Simulation summary

Task: estimate the ωB97M-V//PBE0-D3(BJ) in PySCF result for the gas-phase reaction AlH(CH3)Cl → Al(CH3) + HCl (remark: this method missed its lab check).
Answer: enthalpy change for the reaction at 298 K 268.6 kJ/mol

Q: What does PBE0-D3(BJ)//ωB97X-D3(BJ) give for the gas-phase dissociative ionization e⁻ + Ga(iPr)2 → Ga(iPr) + iPr⁺ + 2 e⁻ (remark: not checked against measurements)?
A: The thermochemical threshold at 0 K is 8.45 eV.

Q: What does r2SCAN+rVV10 give for the reaction F(g) → F(surface) on initially bare InP(110), after adsorbing 2.7 F per nm² (1.47 nm² cell) (remark: this method missed its lab check on metals; a rebuilt layer, which a real surface needn't reach)?
A: The cumulative average reaction energy up to this coverage, starting from zero is -4.32 eV.

Q: What does TASK on r2SCAN geometries give for Si₃Ge (P-4m2) doped with antimony to 3.8×10²⁰ cm⁻³ (3.12% of the germanium sites) (neutral dopants arranged periodically in an ordered alloy, fixed undoped r2SCAN cell, without spin-orbit interaction) (remark: not checked against measurements)?
A: The E_F − E_C (rigid-band approximation, undoped host at the same electron concentration) is 0.347 eV and the D(E_F) for rigid bands of the pure host at matched electron density is 2.8e+21 per eV per cm³.